First-principles data

1. TaMnFe (Amm2), under uniaxial strain of -1% in the [100] direction: PBEsol DOS near E_F (about ±0.4 eV) 1.284 states/eV per atom, DOS spin polarization near E_F -1.24 %, highest spin magnetic moment among all atomic sites 0.599 μ_B, E(ε) − E(0) 1.444 meV/atom, uniaxial tensile stress (negative in compression) -3.448 GPa
2. ordered W0.5Mo0.5N (P-6m2): PBE DOS near E_F (about ±0.4 eV) 0.385 states/eV per atom, ΔE relative to the P3m1 ordered structure (12% unlike pairs) 0.332 meV/atom
3. Pt2NiAg2Cu7 (Pmmm), (001)-plane biaxial strain: -3.6%, cell clamped out of plane: PBEsol DOS near E_F (about ±0.4 eV) 0.441 states/eV per atom, E(ε) − E(0) 45.39 meV/atom, mean in-plane stress σ_∥ (positive = tensile) -17.00 GPa
4. Mo6PbSe4S4 (P-1), biaxially strained by +1% in the (001) plane: PBE (remark: doubtful: the average over energy may be far from the value at the Fermi level itself, and can even change the other way) DOS near E_F (about ±0.4 eV) 0.452 states/eV per atom
5. iron platinum (FePt) (R-3m), opposite spins on successive (0001) layers: PBE DOS near E_F (about ±0.4 eV) 0.968 states/eV per atom, highest spin magnetic moment among all atomic sites 2.949 μ_B [expt.: FePt (CuAuI type, P4/mmm): ordered moment = 2.8 μB (for Fe, 300 K, ordered, moment parallel to c, neutron diffraction)]
6. Sr2Hg2CTe (P-6): PBE+D4 DOS near E_F (about ±0.4 eV) 0.288 states/eV per atom
7. Ti4Co7Ge3Si3 (R3m), at 8 GPa: LAK DOS near E_F (about ±0.4 eV) 0.723 states/eV per atom
8. Hf2SSe2Te (Cm), under uniaxial strain of -1.2% in the [001] direction: LDA DOS near E_F (about ±0.4 eV) 0.162 states/eV per atom
9. HfZr5C3N3 (Cm): r2SCAN DOS near E_F (about ±0.4 eV) 0.228 states/eV per atom
10. GaAl2P3 (P-3m1): LDA DOS near E_F (about ±0.4 eV) 0.375 states/eV per atom
11. TaMoSn2S8 (Pmm2): rev-vdW-DF2 (remark: doubtful: it relaxed to a cell whose proportions differ from the given one's by over 8%) DOS near E_F (about ±0.4 eV) 0.448 states/eV per atom
12. Ba3RhMn2O9 (R3m): PBEsol (remark: doubtful) DOS near E_F (about ±0.4 eV) 0.321 states/eV per atom, DOS spin polarization near E_F -31.26 %
13. Ti6AlSiC4 (P-6m2): SCAN DOS near E_F (about ±0.4 eV) 0.294 states/eV per atom
14. TaMo3S4Se4 (P3m1): PBE+D3(BJ) DOS near E_F (about ±0.4 eV) 0.198 states/eV per atom
15. Au5Hg (P3m1): r2SCAN DOS near E_F (about ±0.4 eV) 0.285 states/eV per atom
16. ordered Ta0.5Nb0.5N (Cm): PW91 DOS near E_F (about ±0.4 eV) 0.394 states/eV per atom
17. Ga3N2As (P3m1): PBEsol DOS near E_F (about ±0.4 eV) 0.127 states/eV per atom
18. Mg2Mn3AlSe8 (R-3m), +2% biaxial strain in the (11-20) plane, other dimensions held: PBEsol DOS near E_F (about ±0.4 eV) 0.371 states/eV per atom, DOS spin polarization near E_F 67.35 %, highest spin magnetic moment among all atomic sites 3.765 μ_B, E(ε) − E(0) 7.309 meV/atom, mean in-plane stress σ_∥ (positive = tensile) 2.669 GPa
19. Ge2C (P3m1): PBE DOS near E_F (about ±0.4 eV) 0.279 states/eV per atom
20. Zr2Mo2InTe8 (Imm2), biaxially strained by +1% in the (001) plane: PBE DOS near E_F (about ±0.4 eV) 0.359 states/eV per atom, DOS spin polarization near E_F -6.02 %, highest spin magnetic moment among all atomic sites 0.159 μ_B, E(ε) − E(0) 1.160 meV/atom, mean in-plane stress σ_∥ (positive = tensile) 0.729 GPa
21. WVS4 (P-3m1): r2SCAN DOS near E_F (about ±0.4 eV) 0.149 states/eV per atom, DOS spin polarization near E_F -35.12 %, highest spin magnetic moment among all atomic sites 0.840 μ_B
22. HfTaV4N6 (P3m1), biaxially strained by -1.6% in the (10-10) plane: revPBE DOS near E_F (about ±0.4 eV) 0.662 states/eV per atom
23. Au2ZnSnSe4 (Aem2): r2SCAN DOS near E_F (about ±0.4 eV) 0.251 states/eV per atom
24. HfPtSe4 (P-3m1): rev-vdW-DF2 DOS near E_F (about ±0.4 eV) 0.161 states/eV per atom
25. Cs2Ag8Te3Se3 (Pmm2): PBEsol DOS near E_F (about ±0.4 eV) 0.370 states/eV per atom
26. delta3-molybdenum mononitride: PBEsol (remark: doubtful: the average over energy may be far from the value at the Fermi level itself, and can even change the other way) DOS near E_F (about ±0.4 eV) 0.400 states/eV per atom
27. CoVSi4 (R-3m): PBEsol DOS near E_F (about ±0.4 eV) 0.462 states/eV per atom
28. NbW3S8 (Cm), -2% uniaxial strain along [010]: LDA DOS near E_F (about ±0.4 eV) 0.314 states/eV per atom
29. Ag2V3S6Te (P-62m): PBEsol+SOC DOS near E_F (about ±0.4 eV) 0.461 states/eV per atom
30. AuAg9In2 (Cmmm), +2.25% shear deformation between [001] and [010]: PBE DOS near E_F (about ±0.4 eV) 0.297 states/eV per atom, E(ε) − E(0) 0.975 meV/atom, shear stress component 0.733 GPa
31. lithium nitridoferrate(III) (Li3FeN2) (Ibam): PBE DOS near E_F (about ±0.4 eV) 0.355 states/eV per atom, DOS spin polarization near E_F -40.51 %, highest spin magnetic moment among all atomic sites 0.804 μ_B
32. Pb3HfNb2O9 (Cmmm): PBE DOS near E_F (about ±0.4 eV) 0.301 states/eV per atom